Simulation summary

Crystal	System	Theory	Remark	Result
α-cristobalite SiO2(101) with 4.9 Q³ silanols/nm²	F atom (in F2Si; bonded to Si; one of 2 alike) of reacted SiF2 (turned into F2HOSi (with OH from the slab, on Si)), at a coverage of 0.61/nm²	r2SCAN on r2SCAN+rVV10 geometries	other products may be lower	ground-state q_Bader(F) -0.84 e; Bader charge on F in the core-hole state, including the charge of the hole -0.01 e; Bader electrons gained by the adsorbate upon core-hole creation (overestimates the charge transfer) 0.55; CLS_max − CLS_min for F 1s over like atoms (initial state) 0.13 eV
hydroxylated m-HfO2(-111) with terminal and bridging OH coverages of 2.3 and 2.3 nm⁻²	F atom (bonded to N; one of 3 alike) of intact adsorbed NF3, at a coverage of 0.76/nm²	r2SCAN on r2SCAN+rVV10 geometries	at best metastable, as a reacted form is lower; less sure, as electrons probably drifted into a level that the hole pulls down	Bader charge on F in the core-hole state, including the charge of the hole 0.20 e; Bader electrons gained by the adsorbate upon core-hole creation (overestimates the charge transfer) 0.30
amorphous Al2O3 with 7.2 OH groups/nm²	F atom (in F5Mo; bonded to Mo; one of 4 alike) of reacted MoF6 (split into F5MoO (with O from the slab, with no bond to the surface) and F (on Al)), at a coverage of 0.90/nm²	r2SCAN on r2SCAN+rVV10 geometries	one small patch, and a learned potential made the glass; the surface is metastable, as it has a lower form; includes a rearrangement of the slab; other products may be lower	ground-state q_Bader(F) -0.62 e; Bader charge on F in the core-hole state, including the charge of the hole 0.03 e; Bader electrons gained by the adsorbate upon core-hole creation (overestimates the charge transfer) 0.18; CLS_max − CLS_min for F 1s over like atoms (initial state) 0.32 eV
clean Mo(110)	F atom (bonded to Si, and to Mo of the surface; one of 3 alike) of intact adsorbed SiF4, at a coverage of 0.89/nm²	r2SCAN on r2SCAN+rVV10 geometries	at best metastable, as a reacted form is lower	ground-state q_Bader(F) -0.83 e; Bader charge on F in the core-hole state, including the charge of the hole -0.10 e; Bader electrons gained by the adsorbate upon core-hole creation (overestimates the charge transfer) 0.51